First-principles data

Q: What does SevenNet-0+D3(BJ) (machine-learned potential) give for a neutral Zr self-interstitial in Hf2Zr2S3Se5 (space group P1, no. 1) (48-atom host supercell, chemical potentials taken from the elemental phases)?
A: The E_f is -2.5 eV.

Q: What does LDA give for BaCa3O4 (space group Pm-3m, no. 221)?
A: The volume per atom is 15 Å³ per atom.

Q: What does HSE06 give for a (010)-oriented surface of Ga5AlP4As2 (space group Cm, no. 8) (slab thickness = 17.5 Å)?
A: The conduction band minimum below the vacuum level is 4.0 eV.

Q: What does PBEsol+U give for a (110)-oriented surface of Sc2CrF8 (space group C2/m, no. 12) (slab thickness = 15.3 Å)?
A: The conduction band minimum below the vacuum level is 4.8 eV.

Task: estimate the r2SCAN result for a neutral missing P atom (9-fold site) in ScNi6P4 (space group P-6m2, no. 187) (supercell size: 33 atoms).
Answer: mean radial displacement of the defect's first coordination shell (positive outward) 0.023 angstrom and largest host-atom relaxation distance 0.085 angstrom

Task: estimate the PBEsol result for PdTe5 (space group P2/m).
Answer: volume per atom 28 Å³ per atom

Q: What does r2SCAN give for a neutral O self-interstitial in double perovskite Sr2CoNbO6 (space group Fm-3m, no. 225) (supercell size: 40 atoms)?
A: The calculated maximum gap around the Fermi energy is 1.412 eV and the calculated energy of the lowest unoccupied state relative to the highest occupied state is 1.412 eV.

Task: estimate the LDA result for a neutral missing Pb atom (site 1 of 3) in Pb3SnSSe3 (space group Pmm2, no. 25) (supercell size: 32 atoms).
Answer: calculated energy of the lowest unoccupied state relative to the highest occupied state 0.000 eV

Q: What does HSE06 give for a neutral Al-on-As antisite (site 2 of 4) in In5AlAs4Sb2 (space group P1) (24-atom cell)?
A: The calculated energy of the lowest unoccupied state relative to the highest occupied state is 0.000 eV.

Q: What does HSE06 give for Pt substituting for Ni in Sc3NiAu2 (space group P4/mmm) (1 in 4)?
A: The D(E) averaged from about 0.4 eV below to about 0.4 eV above E_F is 0.515 states/eV per atom.

Q: What does r2SCAN give for RhPd4Zn5 (space group P4/mmm, no. 123)?
A: The D(E) averaged from about 0.2 eV below to about 0.2 eV above E_F is 0.256 states/eV per atom.

Q: What does r2SCAN give for the (11-20) surface of SrPdSb (space group P-6m2) (9.1 Å film)?
A: The WF is 3.9 eV.

Task: estimate the PBEsol result for a neutral missing Sb atom in In4P3Sb (space group Pmm2, no. 25) (32-atom host supercell, chemical potentials taken from the elemental phases).
Answer: E_f 1.7 eV

Q: What does PBEsol give for a neutral Ru vacancy in Sc3Ru2IrAl3 (space group P-62m) (27-atom cell, from the pure elements)?
A: The E_f is 1.1 eV.

Q: What does HSE06 give for a substitutional Ge impurity at the N site (6-fold site) in ZnHfN2 (space group P3m1, no. 156) (site fraction 1/18) (remark: doubtful)?
A: The calculated energy of the lowest unoccupied state relative to the highest occupied state is 0.904 eV.

Task: estimate the PET-OMat-S (machine-learned potential) result for Y2CSe (space group R-3m, no. 166).
Answer: volume per atom 20 Å³ per atom

Task: estimate the PBEsol+D3(BJ) result for an atomically thin sheet of AuI (space group C2/m, no. 12) (1L).
Answer: cleavage energy 0.4 J/m²

Q: What does AM05 give for a substitutional W impurity at the Ag site (5-fold site) in Ag6GeSO8 (space group I41/amd, no. 141) (site fraction 1/12) (remark: doubtful: it includes the strain energy of another functional's geometry)?
A: The substitution energy E_sub is 0.4 eV.

Task: estimate the PBEsol result for a neutral missing In atom (site 1 of 5) in In5N2As2Sb (space group Cm, no. 8) (supercell size: 30 atoms) (remark: doubtful: the result may have an error that comes from the set-up or the analysis).
Answer: mean radial displacement of the defect's first coordination shell (positive outward) 0.459 angstrom

Q: What does r2SCAN give for Ni substituting for Co in CoGa2 (space group Fddd) (1 in 12)?
A: The substitution energy E_sub is -0.5 eV.

Task: estimate the r²SCAN+D3(BJ) result for Lu2Te3 (space group Fddd).
Answer: calculated maximum gap around the Fermi energy 0.931 eV and calculated energy of the lowest unoccupied state relative to the highest occupied state 0.931 eV

Task: estimate the PBEsol result for a (110)-oriented surface of monoclinic ZrO2 (space group P21/c, no. 14) (slab thickness = 10.9 Å).
Answer: E_surf 1.4 J/m²
Experiment gives ZrO2 (monoclinic, P21/c) a mean surface energy of 2.9 J/m² (surface enthalpy, hydrated surface, averaged over facets, calorimetry on nanoparticles).

Task: estimate the r2SCAN result for a substitutional As impurity at the Si site in V5MnSi2 (space group P-4m2, no. 115) (site fraction 1/8) (remark: doubtful: the average over energy may be far from the value at the Fermi level itself, and can even change the other way).
Answer: D(E) averaged from about 0.4 eV below to about 0.4 eV above E_F 0.666 states/eV per atom

Task: estimate the PBEsol+DMFT result for Fe2Pt4Ni3 (space group C2/m, no. 12).
Answer: largest lasting magnetic moment of any d shell in the paramagnetic regime 2.744 Bohr magnetons and maximum equal-time d-shell moment 2.925 Bohr magnetons